At the PBEsol on r²SCAN geometries level, B at an Cu site in a-Cu50Ta50 (mean over sites) (remark: not checked against measurements; a learned potential made the glass; only 2 sites gave a value) shows a substitutional energy with respect to bulk boron and bulk copper of 0.04 eV.
At the r2SCAN meta-GGA level, a Zn atom (bonded to 4 O; 2.95 Å from the defect) at an O vacancy holding two H (charge +2; as one H on metal and a hydroxyl; the missing O was bonded to 3 In and 1 Zn; nearest metals In at 2.1 Å, In at 2.1 Å, Zn at 2.5 Å, In at 2.6 Å and Zn at 3.2 Å) in amorphous In-Ga-Zn-O (In:Ga:Zn = 2:1:3) (remark: such values missed their lab check; a learned potential made the glass) shows a nuclear quadrupole coupling constant C_Q of ⁶⁷Zn of 39.0 MHz and an EFG asymmetry parameter η of 0.54.
At the transition-state theory on ωB97M-V//r²SCAN+rVV10 level, the reaction Ga(C2H5)3(g) + NH2* → NH(Ga(C2H5)2)* + C2H6(g) (exchange with a surface group; the two bonds swap partners) at a surface Al atom on H-precovered AlN(0001), reaction site excepted (H on three top atoms in four, a neighbouring Al bears H, 1.00 nm² cell) (remark: not checked against measurements; a higher saddle may lie on the way; a lower path may exist; the saddle covers only a later part of the step; the saddle may be that of another motion; the surface rearranged as it relaxed) shows a log10 of the rate coefficient in s⁻¹ for the barrier crossing out of an intermediate at 1100 °C of 8.2, a log10 of the rate coefficient in s⁻¹ for the barrier crossing out of an intermediate at 1350 °C of 9.0 and a log10 of the rate coefficient in s⁻¹ for the barrier crossing out of an intermediate at 1600 °C of 9.6.
At the HISS level, a zirconium–oxygen divacancy (Vac_Zr–Vac_O) in ordered Hf0.5Zr0.5O2 (space group Pc) (on the O site with 1 Hf + 2 Zr neighbours at a mean 2.11 Å, net spin 0 μB at charge 0 and 1 μB at charge -1) (remark: one charge is never the lowest (negative U); such values missed their lab check) shows a vertical emission energy for radiative capture of an electron by the defect in charge state 0 of 0.09 eV.
At the HSE06 on r²SCAN geometries level, an O atom (bonded to 1 In, 1 Ga and 2 Zn; 2.70 Å from the defect) at interstitial H (charge -1; as H on metal; nearest metals Zn at 1.7 Å, Ga at 1.9 Å, Ga at 2.8 Å, In at 2.8 Å and Zn at 2.9 Å) in amorphous In-Ga-Zn-O (In:Ga:Zn = 1:3:6) (remark: such values missed their lab check; a learned potential made the glass; usually not the lowest form at this charge) shows a nuclear quadrupole coupling constant C_Q of ¹⁷O of 1.84 MHz.
According to r2SCAN meta-GGA, (111) cleavage through a layer of substitutional Ni on Co sites in cobalt disilicide (space group Fm-3m) (fluorite-type structure, 2.05 Ni per nm² or 1 per 4 primitive cells of the plane, neutral cell, cut between atomic planes 1.53 Å apart, with Si outermost on both sides) has an unrelaxed cleavage energy at full separation of 3.411 J/m^2.
At the B3LYP-D4/C-PCM level, the first transition state in the aqueous cleavage of the Si-Ge bond of SiH2(OH)-GeH3 (a cluster model of SiGe) by F⁻ with NH4⁺ (3 further explicit waters, etchant at 1 mol/L, its parts already together, associative path; at this point: Si-F forms) shows a r(Si–Ge_leaving) of 2.393 Å, an imaginary frequency magnitude of 115 cm⁻¹, a bond-forming Si–F distance of 2.156 Å and an angle of the bond being formed to the leaving-group bond of 86 °.
At the r2SCAN meta-GGA level, a F–C defect pair (F_C–C_Si) in 4H-silicon carbide (space group P63mc) (4H polytype, charge -1, on the C site with 4 Si at 1.88 to 1.90 Å and the Si site with 4 C at 1.89 to 1.90 Å) shows a mean Bader charge on 2 Si atoms at 2.9 Å from the defect centre of 2.07 e, a mean Bader charge on 2 C atoms at 3.2 Å from the defect centre of -2.75 e, a Si Bader charge (one atom, 3.3 Å from the defect center) of 2.73 e, a mean Bader charge on 2 Si atoms at 3.5 Å from the defect centre of 2.73 e, a mean Bader charge on 2 C atoms at 4.0 Å from the defect centre of -2.76 e and a mean Bader charge on 2 C atoms at 4.2 Å from the defect centre of -2.75 e.
At the RPBE level, a single Pt adatom on clean TiC(100) (remark: the same calculation in r2SCAN+rVV10 missed its lab check on barriers) shows an adatom migration barrier for hopping in the most favorable direction of 0.411 eV.
According to PBE0-D3(BJ)//ωB97X-D3(BJ), the gas-phase ligand exchange Hf(N(CH3)2)3Cp + AlCl3 → Hf(N(CH3)2)3Cl + AlCpCl2 (remark: not checked against measurements; the saddle lies below the separated products) has a ΔH‡(298 K) relative to separated reactants on the singlet surface of -65.7 kJ mol⁻¹.
At the r2SCAN meta-GGA level, InAlP2 (P-4m2) with Te on 6.25% of the P sites (1.4×10²¹ cm⁻³) (ordered alloy, periodic array of neutral dopants, at the undoped r2SCAN lattice, no spin-orbit coupling) (remark: not checked against measurements) shows an EF − EC (rigid-band approximation, undoped host at the same electron concentration) of 0.377 eV and a DOS(EF) of the pristine host under equivalent rigid-band electron doping of 7.2e+21 per eV per cm³.
According to DD-r²SCAN, an interstitial W atom in monoclinic hafnia (net spin 1 μB at charge +5 and 0 μB at charge +4) (remark: the spin is unsure; an unsure charge correction) has a (4+/5+) transition level above the valence band of 2.32 eV and a (4+/5+) transition level below the conduction band of 4.26 eV.
At the RPBE on r²SCAN geometries level, a substitutional W atom in elemental silver (space group Fm-3m) shows a local magnetic moment on W of 2.19 Bohr magnetons.
At the PBEsol ΔSCF on r²SCAN+rVV10 geometries level, a surface N atom (bonded to 3 Ga, and to C of the adsorbate; level with the adsorbate-free surface's top heavy atom) beside intact adsorbed acetylacetone (enol) on bare GaN(10-10) (coverage 1.01 per nm²) (remark: its lab check passed, but had no case like this; at best metastable, as a reacted form is lower) shows a N 1s binding energy (referenced to the vacuum level of the adsorbate-free surface, calibrated to one measured line) of 402.47 eV and a N 1s BE shift from the substrate signal of 0.39 eV.
At the rev-vdW-DF2 level, an ordered monolayer of C6H6O (R-OH → RO* + H*, R = phenyl, H* on a surface anion) on bare rutile SnO2(110) (4.66 molecules per nm², 2 per cell) (remark: this kind of calculation missed its lab check; sensitive to the slab's thickness) shows a SAM thickness (uncoated surface's top atom to molecules' top atom, H atoms excluded) of 4.5 Å.
According to HISS, B on Si's site near the interface of SiO2 on Si(001) (model 3) (3.5 Å into the Si from interface 1) (remark: one site in one model; the same calculation in HSE06 missed its lab check) has a defect level (0/-1) above EV of silicon of 0.02 eV.
According to GGA-PBEsol, Mo randomly substituted for Sc in scandium trialuminide (space group Pm-3m) (2.9 per 100 lattice sites, or 12% of the Sc sites) has a typical nearest-neighbour Mo–Mo separation of 5.24 Å, a typical shortest Mo–Sc distance for each Mo atom of 3.95 Å, a typical shortest Mo–Al distance for each Mo atom of 2.74 Å, a typical nearest-neighbour Sc–Sc separation of 4.03 Å, a typical shortest Sc–Al distance for each Sc atom of 2.85 Å and a typical nearest-neighbour Al–Al separation of 2.85 Å.
According to PBE0-D3(BJ)/SMD//B3LYP-D4 with no outer waters, the aqueous conversion of [Pb(HPO4)(H2O)4] (roughly square pyramidal, singlet, ligand bound by 1 phosphoryl O, protonated at phosphoryl O) to [Pb(HPO4)(H2O)2] (trigonal pyramidal, singlet, ligand bound by 1 phosphoryl O, protonated at phosphoryl O) (balanced by liquid water; ligand, in any protonation state: phosphate) (remark: not checked against measurements) has a standard Gibbs free energy change at 25 °C of -20.5 kJ mol⁻¹.
At the PBEsol on HSE06 geometries level, an O vacancy (charge +2; 0.2 Å into the amorphous InGaZnO4 from the interface; nearest its centre are O at 1.7 Å, Al at 2.1 Å and Zn at 2.3 Å) in a stack of a-Al2O3 on a-InGaZnO4 (remark: atoms' shifts narrowly missed their lab check; one small model of the interface; includes a wider rearrangement of the stack) shows a mean defect-induced chemical shift of the oxygen 1s binding energy (initial state, 2 atoms at 2.8 Å from the defect centre) of 0.43 eV, a defect-induced O 1s core-level binding energy shift (initial-state approximation, single atom at 2.9 Å from the defect centre, 3rd highest in value of 3 groups there) of 0.39 eV, a defect-induced ΔEB(O 1s) (initial state, one atom 2.9 Å from the defect center, 2nd highest of 3 distinct values there) of 0.48 eV, a defect-induced initial-state O 1s binding-energy shift for one atom 2.9 Å from the defect center (highest value among 3 site types at that distance) of 0.63 eV, a change in initial-state Al 2p binding energy caused by the defect at one atom 3.0 Å from its centre of 0.32 eV and a change in initial-state O 1s binding energy caused by the defect at one atom 3.3 Å from its centre of 0.36 eV.
According to r2SCAN meta-GGA, In solute in pentatitanium trisilicide (space group P63/mcm) (rich limits set by the pure elements or spontaneous vacancies, ignoring other compounds) (remark: this method missed its lab check; this route is in doubt) has an activation energy for Ti-vacancy-mediated diffusion at equilibrium under Ti-rich conditions, referenced to the most stable site of 7.16 eV and an equilibrium Ea for Ti-vacancy-assisted diffusion from the ground-state site, Si-rich of 4.03 eV.
According to harmonic transition-state theory on RPBE//rev-vdW-DF2, SiH2Cl2* → SiH2Cl* + Cl* on tetragonal WSi2(112), Si-terminated, 4.0 N(CH3)2 nm⁻² precoverage (1.24 nm² cell) (remark: the barrier may be too high, as the path starts above the reactants' lowest state; the reactant is unbound in this method, so this means little) has a base-10 logarithm of the forward reaction rate constant in s⁻¹ at 200 °C of -9.9, a base-10 logarithm of the forward reaction rate constant in s⁻¹ at 300 °C of -6.2 and a base-10 logarithm of the forward reaction rate constant in s⁻¹ at 400 °C of -3.6.
According to r²SCAN on HSE06 geometries, substitutional W on the Ti site in tetragonal STO (space group I4/mcm) (charge +1, spin 1/2, about C1 symmetry, nucleus: O with 1 Ti at 1.96 Å, 1 W at 1.97 Å and 2 Sr at 2.72 to 2.81 Å, 1.97 Å from the atom with the most spin) (remark: some of the distortion may be the host's own; in a test radical the isotropic part was over 25% off the all-electron value) has a ¹⁷O isotropic hyperfine coupling constant of 1.76 MHz and a ¹⁷O anisotropic HFCC A_aniso (A∥ = A_iso + 2A_aniso) of -1.13 MHz.
According to r2SCAN meta-GGA, amorphous indium tin zinc oxide (In:Sn:Zn = 1:1:1 in atomic ratio) with interstitial hydrogen (charge -1, as a hydroxyl whose O is bonded to Zn at 1.97 Å, Sn at 2.08 Å, with the next O 1.98 Å from H) (remark: a learned potential made the glass; this method's wavenumbers just missed their lab check) has a harmonic O–H stretch wavenumber of 3406 cm⁻¹, an O–H bond length of 0.983 Å and a Bader charge of H of 0.62 e.
According to r²SCAN-D4/SMD//B3LYP-D4, aqueous-phase scission of the aluminum–nitrogen bond in AlCl2(H2O)-NH2 (a molecular model for AlN) by HBr (3 further explicit waters, etchant at 1 mol/L, its parts already together, a path on which the metal first binds the new group) (remark: this method missed its lab check; the metal has fewer neighbors than in many solids, so may react far more easily than its film; the metal may hold too few waters; ωB97M-V's barriers on metals are below measured ones) has a maximum Gibbs energy rise from the reactants or any minimum to a later transition state at 25 °C of 97.5 kJ mol⁻¹ and a log10 of the per-bond transition state theory rate in s⁻¹ at 25 °C with 1 M preformed etchant complex of -4.3.